Relaxed structures from a DFT study of CH2 adsorbed on Si-terminated MnP-type RhSi(011) (axes b < a < c) precovered with 8.8 CH3 per nm²

They can include metastable forms and reference structures, such as a clean host or a free molecule. Learned potentials proposed many of the starting structures, and made any amorphous part.

A slab (C14H42Rh48Si48), relaxed in rev-vdW-DF2 with the first 48 atoms held:
152
Lattice="13.2151 0 0 -5.5688 11.9845 0 0 0 22.5" pbc="T T F"
Si 12.645 1.027 6
Si 5.431 1.414 6
Si 7.949 4.023 6
Si 0.735 4.41 6
Si 3.253 7.019 6
Si 9.255 7.406 6
Si -1.443 10.016 6
Si 4.559 10.403 6
Rh 10.353 0.718 6.726
Rh 1.421 2.201 6.726
Rh 5.657 3.714 6.726
Rh 9.94 5.197 6.726
Rh 0.961 6.71 6.726
Rh 5.244 8.194 6.726
Rh -3.735 9.707 6.726
Rh 0.548 11.19 6.726
Rh 3.475 0.243 6.992
Rh 7.711 1.756 6.992
Rh -1.221 3.239 6.992
Rh 3.015 4.752 6.992
Rh 7.298 6.235 6.992
Rh -1.681 7.748 6.992
Rh 2.602 9.231 6.992
Rh 6.838 10.744 6.992
Si 3.701 2.543 7.718
Si 9.702 2.93 7.718
Si -0.995 5.539 7.718
Si 5.006 5.926 7.718
Si 7.524 8.535 7.718
Si 0.31 8.922 7.718
Si 2.828 11.531 7.718
Si -4.386 11.918 7.718
Si 0.161 2.173 8.795
Si 6.162 2.559 8.795
Si 8.68 5.169 8.795
Si 1.466 5.556 8.795
Si 3.984 8.165 8.795
Si -3.23 8.552 8.795
Si -0.712 11.161 8.795
Si 5.289 11.548 8.795
Rh 6.848 0.35 9.521
Rh 11.084 1.863 9.521
Rh 2.152 3.346 9.521
Rh 6.388 4.859 9.521
Rh -2.544 6.343 9.521
Rh 1.692 7.856 9.521
Rh 5.975 9.339 9.521
Rh -3.004 10.852 9.521
Rh 4.218 1.38 9.739
Rh -0.47 4.377 9.738
Rh 8.059 7.379 9.704
Rh -0.959 8.912 9.75
Rh 3.357 10.377 9.713
Rh 8.462 2.966 9.767
Rh 3.766 5.972 9.766
Rh 7.561 11.906 9.766
Si 9.104 0.712 10.474
Si 1.94 1.076 10.489
Si 4.397 3.73 10.453
Si 10.488 4.086 10.476
Si -0.29 6.714 10.466
Si 5.795 7.082 10.456
Si 8.233 9.699 10.474
Si 1.073 10.058 10.473
Si 11.6 0.766 11.628
Si 5.646 0.381 11.672
Si 0.959 3.421 11.654
Si 6.898 3.758 11.698
Si 9.443 6.365 11.654
Si 2.215 6.792 11.707
Si 4.732 9.328 11.651
Si -2.481 9.8 11.653
Rh 7.109 6.115 12.141
Rh 7.663 1.531 12.167
Rh 2.975 4.563 12.174
Rh 2.408 9.14 12.194
Rh 3.345 0.104 12.344
Rh -1.347 3.046 12.286
Rh -1.815 7.57 12.319
Rh 6.689 10.523 12.308
Rh 0.665 1.121 12.431
Rh 4.954 2.566 12.366
Rh 0.251 5.599 12.394
Rh 8.787 8.597 12.407
Rh -0.212 10.095 12.402
Rh 4.106 11.561 12.439
Rh 9.124 4.073 12.46
Rh 4.437 7.063 12.493
Si 9.767 1.913 13.322
Si 2.691 2.356 13.258
Si 5.143 4.867 13.292
Si -1.991 5.224 13.288
Si 0.489 7.909 13.274
Si 6.555 8.174 13.289
Si -4.253 10.923 13.3
Si 1.824 11.284 13.285
C -0.539 2.431 14.214
C 5.791 10.955 14.239
H 0.052 1.469 14.302
C -2.468 8.089 14.308
H 4.665 10.973 14.318
C -1.455 11.869 14.354
H 4.96 0.565 14.504
C 8.505 4.597 14.467
C 3.869 7.462 14.536
H -3.537 7.871 14.504
H -2.284 9.149 14.494
H 0.11 3.226 14.589
H 7.601 4.012 14.641
H 8.295 5.665 14.605
H -1.1 10.841 14.562
H 6.169 11.909 14.613
H 2.948 6.895 14.693
H 3.693 8.528 14.738
H 11.857 2.259 14.914
H 6.056 10.164 14.943
H -1.892 7.505 15.024
H 3.332 0.117 15.079
C 2.568 2.585 15.149
C 9.65 1.757 15.226
H 9.275 4.288 15.17
C 5.288 4.59 15.176
C -1.795 5.193 15.19
H 4.643 7.082 15.203
C 0.694 7.92 15.175
C 6.844 8.024 15.181
C -4.295 10.894 15.213
C 1.699 11.33 15.192
H 5.574 3.549 15.39
H 2.24 3.615 15.358
H -0.793 5.574 15.436
H 6.908 6.953 15.414
H 1.602 8.469 15.45
H 7.812 8.475 15.433
H 8.577 1.845 15.45
H 7.036 0.357 15.554
H 9.998 0.787 15.601
H 1.869 1.893 15.637
H 3.56 2.451 15.601
H -1.851 4.161 15.554
H 4.295 4.766 15.613
H 0.761 6.911 15.605
H -0.162 8.435 15.636
H 7.952 10.51 15.551
H 0.924 10.646 15.56
H 2.663 11.025 15.629
H -4.191 11.913 15.614
H 6.008 5.251 15.675
H -2.536 5.787 15.737
H -3.507 10.275 15.659
H 10.161 2.549 15.79
H 6.078 8.458 15.837

A slab (C14H42Rh48Si48), relaxed in rev-vdW-DF2 with the first 48 atoms held:
152
Lattice="13.2151 0 0 -5.5688 11.9845 0 0 0 22.5" pbc="T T F"
Si 12.645 1.027 6
Si 5.431 1.414 6
Si 7.949 4.023 6
Si 0.735 4.41 6
Si 3.253 7.019 6
Si 9.255 7.406 6
Si -1.443 10.016 6
Si 4.559 10.403 6
Rh 10.353 0.718 6.726
Rh 1.421 2.201 6.726
Rh 5.657 3.714 6.726
Rh 9.94 5.197 6.726
Rh 0.961 6.71 6.726
Rh 5.244 8.194 6.726
Rh -3.735 9.707 6.726
Rh 0.548 11.19 6.726
Rh 3.475 0.243 6.992
Rh 7.711 1.756 6.992
Rh -1.221 3.239 6.992
Rh 3.015 4.752 6.992
Rh 7.298 6.235 6.992
Rh -1.681 7.748 6.992
Rh 2.602 9.231 6.992
Rh 6.838 10.744 6.992
Si 3.701 2.543 7.718
Si 9.702 2.93 7.718
Si -0.995 5.539 7.718
Si 5.006 5.926 7.718
Si 7.524 8.535 7.718
Si 0.31 8.922 7.718
Si 2.828 11.531 7.718
Si -4.386 11.918 7.718
Si 0.161 2.173 8.795
Si 6.162 2.559 8.795
Si 8.68 5.169 8.795
Si 1.466 5.556 8.795
Si 3.984 8.165 8.795
Si -3.23 8.552 8.795
Si -0.712 11.161 8.795
Si 5.289 11.548 8.795
Rh 6.848 0.35 9.521
Rh 11.084 1.863 9.521
Rh 2.152 3.346 9.521
Rh 6.388 4.859 9.521
Rh -2.544 6.343 9.521
Rh 1.692 7.856 9.521
Rh 5.975 9.339 9.521
Rh -3.004 10.852 9.521
Rh 4.232 1.389 9.694
Rh 8.053 7.382 9.714
Rh -0.963 8.901 9.74
Rh 3.35 10.37 9.748
Rh 8.46 2.968 9.757
Rh -0.467 4.382 9.751
Rh 3.736 5.915 9.755
Rh 7.56 11.904 9.771
Si 1.943 1.077 10.45
Si 9.101 0.721 10.455
Si 4.405 3.717 10.461
Si 10.491 4.082 10.482
Si -0.284 6.71 10.475
Si 5.77 7.062 10.47
Si 8.238 9.693 10.499
Si 1.077 10.056 10.468
Si 11.597 0.769 11.647
Si 0.956 3.397 11.624
Si 9.44 6.352 11.649
Si 5.625 0.405 11.684
Si 6.908 3.786 11.689
Si 2.236 6.822 11.655
Si 4.785 9.379 11.659
Si -2.468 9.8 11.652
Rh 3.309 0.146 12.135
Rh 7.655 1.555 12.143
Rh 7.123 6.126 12.178
Rh -1.332 3.05 12.295
Rh 2.886 4.589 12.331
Rh -1.824 7.557 12.297
Rh 0.683 1.133 12.424
Rh 4.956 2.598 12.38
Rh 0.275 5.617 12.422
Rh 4.515 7.102 12.417
Rh 2.494 9.099 12.358
Rh -0.204 10.085 12.372
Rh 6.737 10.568 12.361
Rh 4.078 11.585 12.407
Rh 9.132 4.066 12.469
Rh 8.808 8.591 12.457
Si 9.771 1.896 13.322
Si 2.766 2.214 13.283
Si 5.175 4.896 13.279
Si -1.974 5.212 13.301
Si 0.451 7.942 13.291
Si 6.555 8.226 13.305
Si -4.15 10.953 13.274
Si 1.751 11.337 13.257
C -0.473 2.446 14.213
C -2.667 8.078 14.228
H 0.147 1.505 14.307
C 2.1 5.057 14.289
H 9.424 8.106 14.346
H 0.989 5.159 14.374
C 3.206 8.817 14.378
C 6.128 11.073 14.367
C 8.489 4.547 14.479
H -2.273 9.046 14.545
H 4.145 9.352 14.526
H 5.044 10.939 14.536
H 11.932 0.133 14.571
H 0.16 3.251 14.593
H 7.577 3.968 14.637
H 8.289 5.616 14.635
H 2.523 6.01 14.617
H 3.385 7.755 14.622
H 11.925 2.252 14.911
H -2.377 7.316 14.948
H 2.364 4.277 15.005
H 2.467 9.204 15.084
H 6.648 10.444 15.091
C 1.355 11.61 15.105
H 6.581 0.667 15.214
C 9.668 1.704 15.222
C 2.865 2.051 15.184
H 9.251 4.216 15.182
C 5.291 4.761 15.182
C -1.82 5.14 15.214
C 0.415 7.922 15.2
C 6.571 8.046 15.208
C -3.95 10.901 15.175
H 3.3 1.06 15.372
H 6.967 7.044 15.419
H -2.886 10.974 15.44
H 0.545 10.953 15.45
H 8.601 1.82 15.463
H 5.399 3.712 15.494
H -1.866 4.092 15.529
H -0.837 5.526 15.514
H 9.987 0.708 15.556
H 3.536 2.798 15.626
H 4.368 5.163 15.626
H 6.135 5.322 15.595
H 1.237 7.342 15.638
H -0.529 7.496 15.551
H 0.477 8.946 15.592
H -4.347 9.977 15.614
H -4.471 11.755 15.633
H 1.894 2.104 15.698
H 5.571 8.117 15.661
H 7.23 8.768 15.707
H 10.214 2.455 15.808
H -2.591 5.682 15.776
H 2.233 11.466 15.752

A slab (C14H42Rh48Si48), relaxed in rev-vdW-DF2 with the first 48 atoms held:
152
Lattice="13.2151 0 0 -5.5688 11.9845 0 0 0 22.5" pbc="T T F"
Si 12.645 1.027 6
Si 5.431 1.414 6
Si 7.949 4.023 6
Si 0.735 4.41 6
Si 3.253 7.019 6
Si 9.255 7.406 6
Si -1.443 10.016 6
Si 4.559 10.403 6
Rh 10.353 0.718 6.726
Rh 1.421 2.201 6.726
Rh 5.657 3.714 6.726
Rh 9.94 5.197 6.726
Rh 0.961 6.71 6.726
Rh 5.244 8.194 6.726
Rh -3.735 9.707 6.726
Rh 0.548 11.19 6.726
Rh 3.475 0.243 6.992
Rh 7.711 1.756 6.992
Rh -1.221 3.239 6.992
Rh 3.015 4.752 6.992
Rh 7.298 6.235 6.992
Rh -1.681 7.748 6.992
Rh 2.602 9.231 6.992
Rh 6.838 10.744 6.992
Si 3.701 2.543 7.718
Si 9.702 2.93 7.718
Si -0.995 5.539 7.718
Si 5.006 5.926 7.718
Si 7.524 8.535 7.718
Si 0.31 8.922 7.718
Si 2.828 11.531 7.718
Si -4.386 11.918 7.718
Si 0.161 2.173 8.795
Si 6.162 2.559 8.795
Si 8.68 5.169 8.795
Si 1.466 5.556 8.795
Si 3.984 8.165 8.795
Si -3.23 8.552 8.795
Si -0.712 11.161 8.795
Si 5.289 11.548 8.795
Rh 6.848 0.35 9.521
Rh 11.084 1.863 9.521
Rh 2.152 3.346 9.521
Rh 6.388 4.859 9.521
Rh -2.544 6.343 9.521
Rh 1.692 7.856 9.521
Rh 5.975 9.339 9.521
Rh -3.004 10.852 9.521
Rh 3.735 5.915 9.739
Rh 8.057 7.381 9.71
Rh -0.963 8.902 9.741
Rh 3.367 10.385 9.7
Rh 4.257 1.431 9.758
Rh 8.453 2.955 9.777
Rh -0.465 4.382 9.753
Rh 7.563 11.905 9.768
Si 1.086 10.053 10.441
Si 9.094 0.715 10.495
Si 1.953 1.069 10.466
Si 4.417 3.741 10.468
Si 10.489 4.083 10.484
Si -0.28 6.708 10.48
Si 5.781 7.064 10.452
Si 8.237 9.695 10.492
Si 11.603 0.768 11.644
Si 0.952 3.371 11.623
Si 5.634 0.35 11.685
Si 6.915 3.772 11.679
Si 9.463 6.363 11.673
Si 2.247 6.809 11.651
Si 4.78 9.379 11.685
Si -2.474 9.778 11.671
Rh 2.453 9.136 12.148
Rh 3.299 0.117 12.165
Rh 7.652 1.527 12.226
Rh 7.122 6.111 12.168
Rh -1.338 3.049 12.307
Rh 2.906 4.565 12.29
Rh -1.773 7.558 12.332
Rh 6.745 10.563 12.345
Rh 0.681 1.122 12.432
Rh 0.297 5.587 12.416
Rh 4.51 7.106 12.373
Rh 8.793 8.571 12.424
Rh -0.199 10.07 12.365
Rh 4.095 11.573 12.426
Rh 4.99 2.504 12.454
Rh 9.135 4.072 12.47
Si 0.561 7.931 13.248
Si 9.811 1.905 13.328
Si 2.768 2.199 13.314
Si 5.142 4.923 13.262
Si -1.969 5.238 13.304
Si 6.531 8.215 13.288
Si -4.153 10.917 13.28
Si 1.83 11.18 13.278
C -0.489 2.455 14.222
C 2.108 5.072 14.244
H 0.078 1.481 14.313
H 0.992 5.145 14.338
C -2.292 8.127 14.35
H 6.931 1.925 14.414
C 5.832 2.03 14.391
C 6.093 11.001 14.359
H 11.743 0.087 14.548
C 8.448 4.573 14.468
H 2.513 6.041 14.547
H -2.091 9.194 14.487
H 0.183 3.239 14.578
H 7.517 4.027 14.627
H 8.277 5.647 14.627
H -3.357 7.931 14.584
H 5.051 10.679 14.557
H 5.394 1.067 14.673
H 11.916 2.315 14.939
H 2.386 4.313 14.976
H 5.562 2.805 15.11
H -1.686 7.561 15.057
C 0.827 7.938 15.138
H 6.736 10.476 15.067
C 9.696 1.721 15.233
C 2.731 2.06 15.218
H 9.196 4.221 15.177
C 5.097 5.112 15.161
C -1.874 5.212 15.212
C 6.523 8.095 15.191
C -3.949 10.842 15.18
C 1.67 11.195 15.18
H 1.896 8.103 15.337
H 3.116 1.057 15.446
H 4.675 6.105 15.376
H -2.89 10.974 15.443
H 8.644 1.905 15.495
H -0.895 5.597 15.531
H 6.728 7.053 15.46
H 0.642 10.962 15.495
H 7.532 0.163 15.633
H 9.956 0.706 15.561
H 11.262 4.182 15.576
H 4.445 4.37 15.635
H 6.087 5.054 15.63
H 0.52 7.01 15.636
H 5.556 8.382 15.631
H 7.306 8.717 15.646
H 0.27 8.773 15.585
H -4.28 9.883 15.6
H 2.333 10.405 15.566
H 1.73 2.15 15.66
H 3.398 2.776 15.714
H -2.652 5.81 15.702
H -4.522 11.651 15.658
H 10.29 2.435 15.818

A slab (C14H42Rh48Si48), relaxed in rev-vdW-DF2 with the first 48 atoms held:
152
Lattice="13.2151 0 0 -5.5688 11.9845 0 0 0 22.5" pbc="T T F"
Si 12.645 1.027 6
Si 5.431 1.414 6
Si 7.949 4.023 6
Si 0.735 4.41 6
Si 3.253 7.019 6
Si 9.255 7.406 6
Si -1.443 10.016 6
Si 4.559 10.403 6
Rh 10.353 0.718 6.726
Rh 1.421 2.201 6.726
Rh 5.657 3.714 6.726
Rh 9.94 5.197 6.726
Rh 0.961 6.71 6.726
Rh 5.244 8.194 6.726
Rh -3.735 9.707 6.726
Rh 0.548 11.19 6.726
Rh 3.475 0.243 6.992
Rh 7.711 1.756 6.992
Rh -1.221 3.239 6.992
Rh 3.015 4.752 6.992
Rh 7.298 6.235 6.992
Rh -1.681 7.748 6.992
Rh 2.602 9.231 6.992
Rh 6.838 10.744 6.992
Si 3.701 2.543 7.718
Si 9.702 2.93 7.718
Si -0.995 5.539 7.718
Si 5.006 5.926 7.718
Si 7.524 8.535 7.718
Si 0.31 8.922 7.718
Si 2.828 11.531 7.718
Si -4.386 11.918 7.718
Si 0.161 2.173 8.795
Si 6.162 2.559 8.795
Si 8.68 5.169 8.795
Si 1.466 5.556 8.795
Si 3.984 8.165 8.795
Si -3.23 8.552 8.795
Si -0.712 11.161 8.795
Si 5.289 11.548 8.795
Rh 6.848 0.35 9.521
Rh 11.084 1.863 9.521
Rh 2.152 3.346 9.521
Rh 6.388 4.859 9.521
Rh -2.544 6.343 9.521
Rh 1.692 7.856 9.521
Rh 5.975 9.339 9.521
Rh -3.004 10.852 9.521
Rh -0.455 4.385 9.701
Rh 3.738 5.921 9.748
Rh 8.054 7.381 9.72
Rh -0.962 8.9 9.745
Rh 3.352 10.379 9.749
Rh 7.557 11.898 9.741
Rh 4.264 1.436 9.766
Rh 8.452 2.958 9.769
Si 10.489 4.083 10.447
Si 9.099 0.726 10.489
Si 1.963 1.067 10.45
Si 4.415 3.744 10.484
Si -0.283 6.7 10.468
Si 5.774 7.061 10.466
Si 8.244 9.697 10.489
Si 1.077 10.053 10.472
Si 9.428 6.332 11.643
Si 2.225 6.799 11.631
Si 4.799 9.389 11.644
Si 5.651 0.379 11.704
Si 11.611 0.796 11.677
Si 0.925 3.363 11.675
Si 6.891 3.752 11.701
Si -2.441 9.791 11.657
Rh -1.405 3.129 12.136
Rh 3.311 0.122 12.169
Rh 7.689 1.533 12.224
Rh 7.099 6.103 12.184
Rh 2.895 4.582 12.284
Rh -1.823 7.529 12.288
Rh 2.505 9.066 12.328
Rh 6.768 10.568 12.339
Rh 0.672 1.093 12.365
Rh 0.28 5.602 12.404
Rh 4.511 7.123 12.407
Rh 8.82 8.565 12.431
Rh -0.177 10.074 12.396
Rh 4.109 11.565 12.411
Rh 4.947 2.503 12.493
Rh 9.124 4.083 12.477
Si 9.897 1.92 13.316
Si 2.668 2.217 13.307
Si 5.132 4.92 13.29
Si -1.945 5.167 13.292
Si 0.437 7.91 13.29
Si 6.578 8.235 13.287
Si -4.132 10.922 13.257
Si 1.824 11.257 13.288
C -2.728 7.943 14.223
C 2.144 5.095 14.251
H 9.363 8.033 14.301
C 3.317 8.625 14.284
H 1.058 4.902 14.404
H 3.765 7.612 14.408
C 6.246 11.124 14.356
H 12.094 0.186 14.529
C 5.587 2.047 14.507
C 8.498 4.604 14.477
H 2.355 6.14 14.481
H 4.094 9.352 14.537
H 5.16 11.032 14.544
H 8.263 5.668 14.619
H -2.3 8.869 14.615
H 5.326 0.997 14.669
H 6.668 2.179 14.651
H 7.61 4.001 14.681
H -2.523 7.122 14.914
H 2.649 4.472 14.986
H 2.515 8.682 15.02
H 6.759 10.488 15.078
C 10.042 1.723 15.213
C 2.372 2.159 15.187
H 5.05 2.671 15.22
H 9.294 4.32 15.165
C -1.651 5.014 15.184
C 5.162 5.098 15.195
C 0.37 7.925 15.202
C 6.623 8.106 15.194
C -3.894 10.842 15.15
C 1.72 11.38 15.192
H 1.314 2.352 15.424
H -1.522 3.94 15.38
H -0.71 5.516 15.439
H 4.801 6.103 15.449
H -2.826 10.979 15.38
H 7.487 0.419 15.531
H 9.826 0.691 15.516
H 2.623 1.145 15.519
H 6.855 7.064 15.45
H -0.633 7.631 15.527
H 11.047 1.98 15.577
H 6.172 4.985 15.61
H 7.415 8.735 15.621
H 0.556 8.939 15.583
H -4.216 9.889 15.587
H 2.477 10.72 15.641
H 0.732 11.08 15.571
H -4.456 11.652 15.635
H 9.315 2.379 15.713
H 4.51 4.378 15.703
H 1.089 7.241 15.675
H 5.675 8.375 15.681
H 2.99 2.851 15.775
H -2.432 5.391 15.858

A slab (C15H44Rh48Si48), relaxed in rev-vdW-DF2 with the first 48 atoms held:
155
Lattice="13.2151 0 0 -5.5688 11.9845 0 0 0 22.5" pbc="T T F"
Si 12.645 1.027 6
Si 5.431 1.414 6
Si 7.949 4.023 6
Si 0.735 4.41 6
Si 3.253 7.019 6
Si 9.255 7.406 6
Si -1.443 10.016 6
Si 4.559 10.403 6
Rh 10.353 0.718 6.726
Rh 1.421 2.201 6.726
Rh 5.657 3.714 6.726
Rh 9.94 5.197 6.726
Rh 0.961 6.71 6.726
Rh 5.244 8.194 6.726
Rh -3.735 9.707 6.726
Rh 0.548 11.19 6.726
Rh 3.475 0.243 6.992
Rh 7.711 1.756 6.992
Rh -1.221 3.239 6.992
Rh 3.015 4.752 6.992
Rh 7.298 6.235 6.992
Rh -1.681 7.748 6.992
Rh 2.602 9.231 6.992
Rh 6.838 10.744 6.992
Si 3.701 2.543 7.718
Si 9.702 2.93 7.718
Si -0.995 5.539 7.718
Si 5.006 5.926 7.718
Si 7.524 8.535 7.718
Si 0.31 8.922 7.718
Si 2.828 11.531 7.718
Si -4.386 11.918 7.718
Si 0.161 2.173 8.795
Si 6.162 2.559 8.795
Si 8.68 5.169 8.795
Si 1.466 5.556 8.795
Si 3.984 8.165 8.795
Si -3.23 8.552 8.795
Si -0.712 11.161 8.795
Si 5.289 11.548 8.795
Rh 6.848 0.35 9.521
Rh 11.084 1.863 9.521
Rh 2.152 3.346 9.521
Rh 6.388 4.859 9.521
Rh -2.544 6.343 9.521
Rh 1.692 7.856 9.521
Rh 5.975 9.339 9.521
Rh -3.004 10.852 9.521
Rh -0.47 4.381 9.734
Rh 8.054 7.384 9.719
Rh -0.965 8.9 9.743
Rh 3.349 10.376 9.749
Rh 4.263 1.434 9.76
Rh 8.45 2.952 9.778
Rh 3.737 5.916 9.765
Rh 7.583 11.91 9.794
Si 1.979 1.085 10.43
Si 9.078 0.719 10.497
Si 4.421 3.742 10.487
Si 10.476 4.09 10.459
Si -0.288 6.705 10.469
Si 5.776 7.062 10.464
Si 8.241 9.69 10.501
Si 1.074 10.049 10.469
Si 11.583 0.721 11.623
Si 0.961 3.377 11.587
Si 9.427 6.326 11.643
Si 2.224 6.774 11.629
Si 4.798 9.378 11.638
Si 5.624 0.357 11.693
Si 6.907 3.758 11.691
Si -2.465 9.792 11.663
Rh 3.268 0.131 12.158
Rh 7.659 1.522 12.245
Rh -1.346 3.017 12.233
Rh 7.104 6.094 12.171
Rh 2.885 4.55 12.333
Rh -1.826 7.529 12.287
Rh 2.499 9.045 12.317
Rh 0.626 1.141 12.434
Rh 0.275 5.578 12.405
Rh 4.504 7.107 12.411
Rh 8.816 8.56 12.445
Rh -0.196 10.06 12.388
Rh 6.755 10.551 12.389
Rh 4.086 11.548 12.421
Rh 4.973 2.504 12.474
Rh 9.146 4.049 12.473
Si 9.851 1.881 13.328
Si 5.144 4.919 13.294
Si -1.962 5.166 13.288
Si 0.429 7.901 13.281
Si 6.581 8.2 13.296
Si -4.167 10.94 13.305
Si 1.803 11.211 13.285
Si 2.727 2.181 13.35
C -0.251 2.356 13.89
C -2.726 7.981 14.217
C 2.085 5.049 14.282
H 9.364 8.056 14.313
C 3.323 8.53 14.253
C 5.801 2.038 14.418
H 0.34 3.138 14.374
H 0.972 5.106 14.364
H 3.809 7.525 14.351
C 6.15 11 14.403
H 6.903 2.002 14.467
C 8.53 4.54 14.496
H 5.061 10.873 14.549
H 11.963 0.054 14.626
H 2.476 6.02 14.591
H -2.305 8.917 14.591
H 4.071 9.267 14.554
H 5.409 1.048 14.669
H -0.734 1.738 14.66
H 7.58 4.03 14.659
H 8.405 5.617 14.668
H -2.501 7.171 14.912
H 2.372 4.294 15.017
H 2.518 8.512 14.987
H 5.459 2.778 15.142
H 6.655 10.357 15.125
C 9.871 1.692 15.231
H 9.273 4.145 15.189
C -1.729 5.062 15.191
C 5.133 5.067 15.203
C 0.371 7.899 15.195
C 6.636 8.018 15.199
C -3.922 10.85 15.195
C 1.672 11.285 15.191
C 2.714 2.028 15.253
H -1.627 3.998 15.44
H 6.887 6.972 15.414
H -2.853 10.927 15.439
H 9.976 0.642 15.529
H 3.155 1.046 15.47
H -0.794 5.561 15.474
H 4.786 6.073 15.47
H -0.649 7.669 15.518
H 0.652 11.055 15.534
H 7.517 0.285 15.585
H 8.903 2.054 15.612
H 7.425 8.643 15.64
H 0.622 8.893 15.589
H -4.304 9.92 15.636
H 2.358 10.541 15.623
H 1.705 2.053 15.686
H 10.66 2.271 15.73
H 4.436 4.352 15.658
H 6.12 4.921 15.66
H 1.043 7.162 15.655
H 5.689 8.257 15.704
H -4.44 11.697 15.668
H 3.335 2.774 15.763
H -2.536 5.474 15.811

A slab (C15H44Rh48Si48), relaxed in rev-vdW-DF2 with the first 48 atoms held:
155
Lattice="13.2151 0 0 -5.5688 11.9845 0 0 0 22.5" pbc="T T F"
Si 12.645 1.027 6
Si 5.431 1.414 6
Si 7.949 4.023 6
Si 0.735 4.41 6
Si 3.253 7.019 6
Si 9.255 7.406 6
Si -1.443 10.016 6
Si 4.559 10.403 6
Rh 10.353 0.718 6.726
Rh 1.421 2.201 6.726
Rh 5.657 3.714 6.726
Rh 9.94 5.197 6.726
Rh 0.961 6.71 6.726
Rh 5.244 8.194 6.726
Rh -3.735 9.707 6.726
Rh 0.548 11.19 6.726
Rh 3.475 0.243 6.992
Rh 7.711 1.756 6.992
Rh -1.221 3.239 6.992
Rh 3.015 4.752 6.992
Rh 7.298 6.235 6.992
Rh -1.681 7.748 6.992
Rh 2.602 9.231 6.992
Rh 6.838 10.744 6.992
Si 3.701 2.543 7.718
Si 9.702 2.93 7.718
Si -0.995 5.539 7.718
Si 5.006 5.926 7.718
Si 7.524 8.535 7.718
Si 0.31 8.922 7.718
Si 2.828 11.531 7.718
Si -4.386 11.918 7.718
Si 0.161 2.173 8.795
Si 6.162 2.559 8.795
Si 8.68 5.169 8.795
Si 1.466 5.556 8.795
Si 3.984 8.165 8.795
Si -3.23 8.552 8.795
Si -0.712 11.161 8.795
Si 5.289 11.548 8.795
Rh 6.848 0.35 9.521
Rh 11.084 1.863 9.521
Rh 2.152 3.346 9.521
Rh 6.388 4.859 9.521
Rh -2.544 6.343 9.521
Rh 1.692 7.856 9.521
Rh 5.975 9.339 9.521
Rh -3.004 10.852 9.521
Rh -0.466 4.411 9.744
Rh 3.34 10.366 9.747
Rh 4.224 1.38 9.754
Rh 8.432 2.915 9.755
Rh 3.741 5.91 9.756
Rh 8.046 7.378 9.769
Rh -0.961 8.911 9.753
Rh 7.589 11.954 9.768
Si -0.28 6.734 10.447
Si 9.096 0.716 10.472
Si 1.972 1.073 10.486
Si 4.418 3.707 10.45
Si 10.451 4.065 10.469
Si 5.765 7.063 10.492
Si 8.23 9.712 10.465
Si 1.066 10.059 10.487
Si 5.651 0.391 11.633
Si 0.896 3.297 11.599
Si 6.913 3.81 11.642
Si 9.455 6.349 11.634
Si 2.222 6.767 11.592
Si -2.464 9.768 11.625
Si 11.607 0.75 11.698
Si 4.783 9.39 11.659
Rh -1.418 3.095 12.154
Rh 6.799 10.521 12.173
Rh 3.369 0.043 12.32
Rh 7.577 1.601 12.327
Rh 2.834 4.522 12.267
Rh -1.79 7.533 12.287
Rh 2.483 9.016 12.321
Rh 4.946 2.618 12.406
Rh 9.202 4.105 12.438
Rh 0.301 5.518 12.431
Rh 7.174 6.069 12.361
Rh 4.488 7.095 12.428
Rh 8.822 8.568 12.42
Rh -0.167 10.092 12.446
Rh 4.066 11.563 12.395
Rh 0.617 1.059 12.48
Si 9.871 1.887 13.28
Si 2.702 2.226 13.314
Si 5.092 4.927 13.292
Si -1.944 5.166 13.315
Si 0.434 7.876 13.316
Si 6.541 8.322 13.279
Si -4.303 10.897 13.336
Si 1.855 11.233 13.3
C 1.713 5.12 13.92
C -2.706 8.026 14.203
C 3.32 8.441 14.237
C 6.811 2.123 14.281
C 7.928 5.621 14.341
H 3.868 7.456 14.326
H 9.392 8.167 14.288
H -0.838 10.484 14.349
C -1.401 11.456 14.259
H 5.704 2.06 14.395
C -0.034 1.565 14.484
H 7.107 3.141 14.541
H 8.364 4.603 14.462
H 2.169 5.933 14.494
H 4.845 0.253 14.608
H -0.327 2.618 14.583
H 1.254 4.383 14.592
H 8.71 6.333 14.608
H -2.259 8.946 14.586
H 4.011 9.22 14.571
H 12.318 0.922 14.672
H -2.526 7.205 14.9
H 7.216 1.433 15.021
H 2.515 8.326 14.963
H -2.216 11.337 14.974
H 7.119 5.692 15.072
H 0.749 1.342 15.206
C 10.006 1.777 15.182
C 2.888 2.259 15.218
C 4.948 4.906 15.201
C -1.917 5.042 15.222
C 0.349 7.877 15.23
C 6.416 8.442 15.183
C -4.397 10.753 15.241
C 1.874 11.183 15.213
H -1.426 4.084 15.447
H 3.888 4.744 15.438
H 10.11 0.734 15.515
H 3.926 2.519 15.459
H -0.688 7.684 15.525
H 6.075 9.445 15.475
H 2.09 10.16 15.535
H 7.746 10.785 15.481
H 9.095 2.199 15.634
H 10.863 2.338 15.567
H 5.244 5.867 15.641
H 5.719 7.71 15.61
H 7.406 8.277 15.633
H 0.619 8.856 15.648
H -3.983 9.818 15.639
H 2.672 11.821 15.616
H 2.688 1.276 15.659
H 2.237 2.994 15.71
H 5.535 4.116 15.688
H 10.302 5.024 15.688
H -1.31 5.824 15.695
H 0.974 7.108 15.704
H 0.923 11.489 15.67
H -3.929 11.588 15.776
